Computed values

1. Zr$_3$GeS$_2$Se$_6$ (P1): LDA (remark: doubtful: it includes the strain energy of another functional's geometry) mixing energy relative to Zr$_2$SSe$_3$ and Ge$_2$SSe$_3$ in the P$\bar{1}$ structure 49.52 meV per atom